Simulation summary

Task: estimate the r2SCAN meta-GGA result for TiN (titanium(III) nitride) in Fm-3m, No. 225 (uniaxial deformation normal to the (111) planes, Poisson effect suppressed) (remark: past the first instability in r2SCAN).
Answer: separation of the titanium–nitrogen neighbours most extended by the load at 12% applied tensile strain 2.204 angstrom